First-principles data

* AlB2-type niobium diboride (P6/mmm, No. 191): G0W0@r2SCAN lifetime of electrons at 2 eV by G0W0 7.1 fs, inelastic mean free path of electrons at 2 eV by G0W0 5.2 nm, inelastic mean free path of electrons at 5 eV by G0W0 1.5 nm, lifetime of holes at 2 eV by G0W0 11.5 fs, inelastic mean free path of holes at 2 eV by G0W0 9.4 nm
* Sb3SeS3 (P-1, No. 2): G0W0@r2SCAN lifetime of electrons at 2 eV by G0W0 9.6 fs, inelastic mean free path of electrons at 2 eV by G0W0 3.5 nm, inelastic mean free path of electrons at 5 eV by G0W0 0.7 nm, lifetime of holes at 2 eV by G0W0 7.8 fs, inelastic mean free path of holes at 2 eV by G0W0 1.4 nm
* NaSn2As2 (R-3m): G0W0@r2SCAN lifetime of electrons at 2 eV by G0W0 11.4 fs, inelastic mean free path of electrons at 2 eV by G0W0 6.0 nm, inelastic mean free path of electrons at 5 eV by G0W0 1.65 nm, lifetime of holes at 2 eV by G0W0 3.4 fs, inelastic mean free path of holes at 2 eV by G0W0 1.8 nm
* intermetallic Y4Pd3Ga (Pmm2, No. 25): G0W0@r2SCAN lifetime of electrons at 2 eV by G0W0 4.0 fs, inelastic mean free path of electrons at 2 eV by G0W0 1.2 nm, inelastic mean free path of electrons at 5 eV by G0W0 0.4 nm, lifetime of holes at 2 eV by G0W0 4.8 fs, inelastic mean free path of holes at 2 eV by G0W0 1.2 nm
* Pt5ZnAs (platinum zinc arsenide) (P4/mmm, No. 123): G0W0@r2SCAN lifetime of electrons at 2 eV by G0W0 10.9 fs, inelastic mean free path of electrons at 2 eV by G0W0 9.1 nm, inelastic mean free path of electrons at 5 eV by G0W0 2.57 nm, lifetime of holes at 2 eV by G0W0 4.9 fs, inelastic mean free path of holes at 2 eV by G0W0 1.3 nm
* intermetallic Sc2RuRh (Fm-3m, No. 225): G0W0@r2SCAN lifetime of electrons at 2 eV by G0W0 13.9 fs, inelastic mean free path of electrons at 2 eV by G0W0 5.9 nm, inelastic mean free path of electrons at 5 eV by G0W0 0.8 nm, lifetime of holes at 2 eV by G0W0 7.5 fs, inelastic mean free path of holes at 2 eV by G0W0 2.0 nm
* rock-salt titanium(IV) carbide (Fm-3m, No. 225): G0W0@r2SCAN lifetime of electrons at 2 eV by G0W0 19.5 fs, inelastic mean free path of electrons at 2 eV by G0W0 10.9 nm, inelastic mean free path of electrons at 5 eV by G0W0 2.2 nm, lifetime of holes at 2 eV by G0W0 16.9 fs, inelastic mean free path of holes at 2 eV by G0W0 9.94 nm
* RhB (rhodium monoboride) (P6_3/mmc, No. 194): G0W0@r2SCAN lifetime of electrons at 2 eV by G0W0 11.7 fs, inelastic mean free path of electrons at 2 eV by G0W0 10.1 nm, inelastic mean free path of electrons at 5 eV by G0W0 1.8 nm, lifetime of holes at 2 eV by G0W0 19.5 fs, inelastic mean free path of holes at 2 eV by G0W0 5.5 nm